Calculated properties

Compound	Space group	System	Functional	Remark	Result
TiMnTe4 (titanium manganese telluride)	No. 164	Sn incorporated on the Ti sublattice, site fraction 1/4	r²SCAN+rVV10	-	density of states within about 0.4 eV of the Fermi level 0.435 states/eV per atom; spin polarisation near the Fermi level 33.34 %; largest spin moment on one atom 3.709 μB
Cu3BiS4 (copper bismuth sulfide)	No. 215	-	DFT (PBEsol)	-	density of states within about 0.4 eV of the Fermi level 0.582 states/eV per atom
TaMo15Ga8C8	P3m1	-	DFT (r2SCAN)	-	density of states within about 0.4 eV of the Fermi level 0.548 states/eV per atom
Y7Ir2Te2 (yttrium iridium telluride)	No. 44	-	N12	-	density of states within about 0.4 eV of the Fermi level 0.839 states/eV per atom
LaCu2GeSi	No. 107	Bi incorporated on the Si sublattice, site fraction 1/5	HISS	-	density of states within about 0.4 eV of the Fermi level 0.186 states/eV per atom
tetragonal Cu3AsS4	-	Sn incorporated on the S sublattice, site fraction 1/16	DFT (r2SCAN)	-	density of states within about 0.4 eV of the Fermi level 0.265 states/eV per atom
CaMg8Y3 intermetallic	No. 156	neutral Y vacancy (next to 3 Ca, 12 Mg and 1 Y), supercell size: 36 atoms	r²SCAN+rVV10	-	density of states within about 0.4 eV of the Fermi level 0.845 states/eV per atom
Pt5Ni3 intermetallic	No. 123	-	LDA (VWN)	-	density of states within about 0.4 eV of the Fermi level 1.597 states/eV per atom; spin polarisation near the Fermi level -22.51 %; largest spin moment on one atom 0.603 μB
YIrO4 (yttrium iridium oxide)	No. 14	S incorporated on the O sublattice (site 1 of 4), site fraction 1/32	DFT (r2SCAN)	-	density of states within about 0.4 eV of the Fermi level 0.582 states/eV per atom
beta-dichromium nitride	-	As incorporated on the N sublattice (site 1 of 2), 16.7% As doping	optB88-vdW	-	density of states within about 0.4 eV of the Fermi level 1.020 states/eV per atom
NbMoSe4 (niobium molybdenum selenide)	No. 160	neutral Nb interstitial, supercell size: 24 atoms	DFT (r2SCAN)	doubtful: the average over energy may be far from the value at the Fermi level itself, and can even change the other way	density of states within about 0.4 eV of the Fermi level 0.406 states/eV per atom
Hf2Pt9Sb (hafnium platinum antimonide)	No. 123	Zr incorporated on the Hf sublattice, site fraction 1/4	DFT (r2SCAN)	-	density of states within about 0.4 eV of the Fermi level 0.373 states/eV per atom
θ-tantalum nitride	No. 187	Sc incorporated on the Ta sublattice, site fraction 1/18	DFT (r2SCAN)	-	density of states within about 0.4 eV of the Fermi level 0.259 states/eV per atom
La2Cu4As3 (lanthanum copper arsenide)	No. 119	-	hybrid DFT (HSE06)	-	density of states within about 0.4 eV of the Fermi level 0.334 states/eV per atom
Pd3Ni3Ag2Sn4 intermetallic	No. 10	-	DFT (r2SCAN)	-	density of states within about 0.4 eV of the Fermi level 0.356 states/eV per atom
TaMoS4	P1	neutral S vacancy (site 4 of 4), 36-atom cell	optB88-vdW	-	density of states within about 0.4 eV of the Fermi level 0.394 states/eV per atom
Mg14NbBi intermetallic	No. 187	neutral Mg vacancy (next to 10 Mg and 2 Nb), supercell size: 48 atoms	DFT-LDA	-	density of states within about 0.4 eV of the Fermi level 0.514 states/eV per atom
Y4Au3Al intermetallic	No. 25	Cd incorporated on the Au sublattice (site 1 of 3), site fraction 1/12	OFR2	-	density of states within about 0.4 eV of the Fermi level 0.832 states/eV per atom
CaPd3Au2 intermetallic	No. 191	-	MGGAC	-	density of states within about 0.4 eV of the Fermi level 0.478 states/eV per atom
HfZrCN	P4mm	neutral Zr-on-Hf antisite (next to 1 C and 5 N), 48-atom cell	r²SCAN+rVV10	-	density of states within about 0.4 eV of the Fermi level 0.224 states/eV per atom
AgNi3In intermetallic	No. 12	-	DFT (PBEsol)	-	density of states within about 0.4 eV of the Fermi level 1.042 states/eV per atom; largest spin moment on one atom 0.000 μB
Y2ZrPd9 intermetallic	No. 123	-	DFT (r2SCAN)	-	density of states within about 0.4 eV of the Fermi level 0.330 states/eV per atom
WCrMn4 intermetallic	No. 216	neutral Cr on the W site, supercell size: 24 atoms	r²SCAN+rVV10	-	density of states within about 0.4 eV of the Fermi level 1.297 states/eV per atom
AuAg2Sn	I-4m2	Pt substituting for Ag (site 1 of 2), 1 in 16	SG4	-	density of states within about 0.4 eV of the Fermi level 0.238 states/eV per atom
Ta2V3W intermetallic	No. 166	neutral Ta on the vanadium site, supercell size: 24 atoms	hybrid DFT (HSE06)	-	density of states within about 0.4 eV of the Fermi level 0.425 states/eV per atom
Co4PtNiAl2 intermetallic	No. 12	Zn incorporated on the Al sublattice, site fraction 1/8	HSE12	-	density of states within about 0.4 eV of the Fermi level 0.223 states/eV per atom; spin polarisation near the Fermi level 5.97 %; net spin moment of the cell 33.3 μB; largest spin moment on one atom 2.222 μB
TaW2Mo intermetallic	No. 44	neutral W on the Mo site, supercell size: 36 atoms	DFT (r2SCAN)	-	density of states within about 0.4 eV of the Fermi level 0.394 states/eV per atom
Ti2VMo2 intermetallic	No. 166	-	DFT (PBEsol)	-	density of states within about 0.4 eV of the Fermi level 1.226 states/eV per atom
Mg2HfIn intermetallic	No. 123	-	HSE12s	-	density of states within about 0.4 eV of the Fermi level 0.374 states/eV per atom
ordered Hf0.5Zr0.5Cr2	No. 216	Ti incorporated on the Hf sublattice, site fraction 1/4	DFT (r2SCAN)	-	density of states within about 0.4 eV of the Fermi level 0.717 states/eV per atom
Z phase (NbCrN)	-	-	hybrid DFT (HSE06)	-	density of states within about 0.4 eV of the Fermi level 0.286 states/eV per atom
Nb3Mo2 intermetallic	No. 139	-	DFT (PBEsol)	-	density of states within about 0.4 eV of the Fermi level 0.785 states/eV per atom